Computed values

F$\bar{4}$3m AlP(110) grown on R$\bar{3}$m Ba$_{2}$NF(10$\bar{1}$4) was studied in r2SCAN+rVV10 with HSE06 band edges, where its VBO (AlP relative to Ba$_{2}$NF) equals -1.03 eV and its CBO (AlP relative to Ba$_{2}$NF) equals -0.607 eV.
Fm$\bar{3}$m PbTe(100) grown on P3$_{1}$21 Te(10$\bar{1}$0) was studied in r2SCAN+rVV10 with HSE06 band edges, where its VBO (PbTe relative to Te) equals 0.0411 eV and its CBO (PbTe relative to Te) equals 0.0146 eV.
Fm$\bar{3}$m RbI(100) grown on Fm$\bar{3}$m NaCl(100) was studied in r2SCAN+rVV10 with HSE06 band edges, where its VBO (RbI relative to NaCl) equals 1.36 eV and its CBO (RbI relative to NaCl) equals -0.724 eV.
Cmcm Al$_{2}$TiO$_{5}$(010) grown on P$\bar{4}$m2 InGaP$_{2}$(100) [zincblende (110)] was studied in r2SCAN+rVV10 with HSE06 band edges, where its VBO (Al$_{2}$TiO$_{5}$ relative to InGaP$_{2}$) equals -3.77 eV and its CBO (Al$_{2}$TiO$_{5}$ relative to InGaP$_{2}$) equals -0.828 eV.
Within r2SCAN+rVV10 with HSE06 band edges, Pnnm InS(100) on R-3m RbTmO2(10-14), fit 2 (remark: 4f levels left out) is found to have a VBO (InS relative to RbTmO$_{2}$) of -1.31 eV and a CBO (InS relative to RbTmO$_{2}$) of -4.54 eV.
Within r2SCAN+rVV10 with HSE06 band edges, I-42d MgSiAs2(101) on Fd-3m Ge(110) is found to have a VBO (MgSiAs$_{2}$ relative to Ge) of -0.960 eV and a CBO (MgSiAs$_{2}$ relative to Ge) of 0.126 eV.
Within r2SCAN+rVV10 with HSE06 band edges, Fd$\bar{3}$m MgIn$_{2}$S$_{4}$(100) grown on P4/nmm LaCuOS(001) is found to have a VBO (MgIn$_{2}$S$_{4}$ relative to LaCuOS) of -2.07 eV and a CBO (MgIn$_{2}$S$_{4}$ relative to LaCuOS) of -2.20 eV.
Within r2SCAN+rVV10 with HSE06 band edges, Fm$\bar{3}$m SrO(100) grown on P$\bar{3}$m1 Hf$_{2}$N$_{2}$S(0001), coincidence cell 2 is found to have a VBO (SrO relative to Hf$_{2}$N$_{2}$S) of -2.18 eV and a CBO (SrO relative to Hf$_{2}$N$_{2}$S) of 0.841 eV.
Fdd2 Sr$_{3}$As$_{4}$(110) grown on Fd$\bar{3}$m Si(100), coincidence cell 2 was studied in r2SCAN+rVV10 with HSE06 band edges, where its VBO (Sr$_{3}$As$_{4}$ relative to Si) equals -0.0761 eV and its CBO (Sr$_{3}$As$_{4}$ relative to Si) equals -0.0613 eV.
Within r2SCAN+rVV10 with HSE06 band edges, R-3m GeSb2Te4(0001) on P42/nmc ZrO2(101) is found to have a VBO (GeSb$_{2}$Te$_{4}$ relative to ZrO$_{2}$) of 3.54 eV and a CBO (GeSb$_{2}$Te$_{4}$ relative to ZrO$_{2}$) of -1.92 eV.
Fd$\bar{3}$m Ge(100) grown on F$\bar{4}$3m GaSb(100) was studied in r2SCAN+rVV10 with HSE06 band edges, where its VBO (Ge relative to GaSb) equals 0.300 eV and its CBO (Ge relative to GaSb) equals 0.357 eV. Experiment gives the interface of Ge with GaSb a valence band offset of 0.2 eV (Ge's edge is the higher, photoemission) and a conduction band offset of 0.2 eV (Ge's edge is the higher, (110) face, amorphous Ge on GaSb(110), staggered gaps, photoemission).
Fd$\bar{3}$m C(100) grown on R$\bar{3}$ MgTiO$_{3}$(10$\bar{1}$4), coincidence cell 2 was studied in r2SCAN+rVV10 with HSE06 band edges, where its VBO (C relative to MgTiO$_{3}$) equals 2.92 eV and its CBO (C relative to MgTiO$_{3}$) equals 2.96 eV.
Pm$\bar{3}$m RbAu(110) grown on Fd$\bar{3}$m Ge(110) was studied in r2SCAN+rVV10 with HSE06 band edges, where its VBO (RbAu relative to Ge) equals -0.475 eV and its CBO (RbAu relative to Ge) equals -0.966 eV.
Within r2SCAN+rVV10 with HSE06 band edges, Fd$\bar{3}$m MgSc$_{2}$S$_{4}$(100) grown on I$\bar{4}$ ZnGa$_{2}$S$_{4}$(100) is found to have a VBO (MgSc$_{2}$S$_{4}$ relative to ZnGa$_{2}$S$_{4}$) of 0.191 eV and a CBO (MgSc$_{2}$S$_{4}$ relative to ZnGa$_{2}$S$_{4}$) of -0.773 eV.
F$\bar{4}$3m AlAs(111)A grown on R$\bar{3}$m Bi$_{2}$Se$_{3}$(0001) was studied in r2SCAN+rVV10 with HSE06 band edges, where its VBO (AlAs relative to Bi$_{2}$Se$_{3}$) equals -0.727 eV and its CBO (AlAs relative to Bi$_{2}$Se$_{3}$) equals 1.03 eV.
Ibam Ba$_{2}$ZnSb$_{2}$(010) grown on Pbca HfO$_{2}$(001), coincidence cell 2 was studied in r2SCAN+rVV10 with HSE06 band edges, where its VBO (Ba$_{2}$ZnSb$_{2}$ relative to HfO$_{2}$) equals 4.91 eV and its CBO (Ba$_{2}$ZnSb$_{2}$ relative to HfO$_{2}$) equals -0.489 eV.